ωB97M-V//ωB97X-D3(BJ) gives the gas-phase ion-pair formation e⁻ + Nb(O)HEt2 → Nb(O)HEt⁻ (rearranged) + C2H5⁺ + e⁻ (remark: not checked against measurements) a thermochemical threshold energy at 0 K of 9.75 eV. r2SCAN+rVV10 predicts that initially bare AlN(10-10), after adsorbing 6.5 F per nm² (0.93 nm² cell) (remark: a rebuilt layer, which a real surface needn't reach) has a number of broken back bonds in the cell of 6. rev-vdW-DF2 gives an ordered monolayer of the phosphonic acid C11H25O3P (R-PO(OH)2 → RPO3H* + ½ H2, R = undecyl) on clean Ni(111) (3.85 molecules per nm², 1 per cell) a number of gauche bonds in the tails of 0 per cell, a mean number of bonds to the surface of 2 per molecule and a mean bond length from the molecule's O to the surface's Ni of 1.98 Å. HSE06 gives Zr on Ga's site in zinc-blende GaP (space group F-43m) (net spin 1 μB at charge 0 and 2 μB at charge -1) (remark: such energies were too low in their lab check) a vertical emission energy if radiative (electron capture at charge 0) of 0.21 eV, a vertical photoionization energy (electron release from charge -1) of 0.36 eV, a vertical emission energy if radiative (hole capture at charge -1) of 1.90 eV and a vertical photoionization energy (hole release from charge 0) of 2.05 eV. RPBE predicts that Sn migration by the vacancy mechanism in Au (space group Fm-3m) (path: the lowest for long-range travel, on Au's site, paired with a vacancy of Au) (remark: a rival form or path lies close; the same calculation in PBEsol missed its lab check) has a migration volume (positive if pressure raises the barrier) of 3.3 Å³, a slope of the migration barrier with tensile biaxial strain in the (111) plane (minimum over orientations) of -21 meV/%, a slope of the migration barrier with tensile biaxial strain in the (111) plane (maximum over orientations) of -1 meV/%, a slope of the migration barrier with tensile strain under uniaxial stress along [100] (minimum over orientations) of -34 meV/% and a slope of the migration barrier with tensile strain under uniaxial stress along [100] (maximum over orientations) of 14 meV/%. HSE06-D3(BJ)//r2SCAN+rVV10 with a ωB97M-V cluster correction predicts that the etch step (*Ge)GeH3 + HF(g) + H2O(g) → *GeH + GeH3F(g) + H2O(g) (HF breaking the last Ge-Ge back bond, with H2O as the proton's relay) on Ge(111) with a monolayer of H (one on each outermost Ge atom) (1.25 nm² cell) (remark: r2SCAN+rVV10 missed its lab check on barriers) has an activation barrier (from the adsorbed state) of 1.72 eV, a transition-state energy (relative to the separated reactants) of 1.08 eV and a reverse barrier (from the adsorbed products) of 1.48 eV. r2SCAN molecular dynamics predicts that the recoil ejection of H2O from the surface of initially bare amorphous HfO2, then modified (added HCl: 7.5 per nm²) (kick along the outward normal to the group H2O as a whole, which has no covalent bonds to the surface and whose O lies 0.14 Å below the highest atom, 1.19 nm² cell at 0 K, one trajectory after a recoil of 0.671 eV) (remark: may be off, as the trajectory didn't conserve energy well; a learned potential made the glass) has a force pulling the H2O back (at 20.8 fs) of 0.40 eV/Å, a force pulling the H2O back (at 43.3 fs) of 0.29 eV/Å, a force pulling the H2O back (at 71.8 fs) of 0.17 eV/Å and a force pulling the H2O back (at 104.8 fs) of 0.04 eV/Å. r2SCAN+rVV10 predicts that the band of the antisymmetric Si-H stretch of SiH2 bonded to Cl and Ge (one mode per cell) at the reacting site after the step SiH3Cl(g) → SiH2Cl* + H* (at neighbouring atoms of two dimers in one row (bare Si and bare Ge)) on bare Si(001)-2×1 (2.4 nm² cell) (remark: the product may have lower forms) has a mean length of the stretching bonds of 1.481 Å and a Cartesian force constant between the bond's two atoms (along the bond) of 17.1 eV/Å². DD-PBE0 on HSE06 geometries gives the Ga$_\text{As}$–B$_\text{Ga}$ center in GaAs (charge -1, spin 1/2, about Cs symmetry, nucleus: As with 4 Ga at 2.46 Å, 8.01 Å from the atom with the most spin, mean of 2 alike) a net spin on the atom (in its Voronoi cell) of 0.022 electrons. RPBE on rescaled PBEsol geometries predicts that adsorbed atomic N on the (110) surface of RuAl (space group Pm-3m) (unreconstructed, with the step along [1-11], on the vicinal (5 4 -1) surface with terraces 10.9 Å wide, one N per 10.3 Å of step, with N at the step, bonded to 1 Ru of the terrace, 1 Ru of the step's edge, 1 Ru of the step's foot and 1 Al of the step's foot) (remark: not checked against measurements) has an energy relative to its best terrace site of -0.13 eV. ωB97M-V/SMD//B3LYP-D4 gives the attack of HF$_{2}$⁻, accompanied by NH$_{4}$⁺, that cleaves the Si–O bond of Si(OSiH$_{3}$)$_{2}$(OH)-OH (a molecular model of SiO$_{2}$) in water (3 further explicit waters, etchant at 1 mol/L, its parts already together, associative path) (remark: this method missed its lab check) a Gibbs energy of the third transition state relative to the separated reactants (Si-O breaks, 25 °C) of 33.5 kJ/mol and a Gibbs energy of the product complex relative to the separated reactants (25 °C) of 13.1 kJ/mol. HSE06 ΔSCF on r2SCAN geometries gives the Si$_\text{B}$–Be$_\text{B}$ center in hexagonal BN (at the measured lattice, charge 0, atom: N with 1 B at 1.40 Å, 1 Be at 1.56 Å and 1 Si at 1.62 Å, 1.6 Å from the defect) (remark: such values missed their lab check) a core-level N 1s binding-energy shift (relative to the perfect crystal) of -1.40 eV.